Simulation summary

According to r2SCAN+rVV10, a (110) slab of BrCl₂I₃NbTl (P1) (remark: may be polar) has a specific surface energy of 0.18 J m⁻².
At the r2SCAN+rVV10 level, a (121) slab of Mo₂TcU₈V (Pmmm) shows a specific surface energy of 2.56 J m⁻².